{"compound": "rhombohedral LuCoO2", "space_group": "R-3m", "method": "r²SCAN+U", "average QTAIM atomic volume of Lu [Å^3]": 12.0, "average QTAIM atomic volume of Co [Å^3]": 18.9, "average QTAIM atomic volume of O [Å^3]": 13.9}